First-principles data

Within r²SCAN, dissolved Ag in ZrN in Fm-3m (rich limits set by the pure elements or spontaneous vacancies, ignoring other compounds) (remark: this method missed its lab check) is found to have a Q (V_Zr mechanism, equilibrium, Zr-rich, from the most stable site) of 5.57 eV, a Zr-rich equilibrium activation enthalpy of diffusion via V_N, with its most stable site as the zero of energy of 3.67 eV, a N-rich equilibrium activation enthalpy of diffusion via V_Zr, with its most stable site as the zero of energy of 3.35 eV and a Q (V_N mechanism, equilibrium, N-rich, from the most stable site) of 10.32 eV.